Simulation summary

At the r2SCAN level, Cu5 Sn1 Zn4 in P4/mmm shows a volume of 13.6 Å³/atom.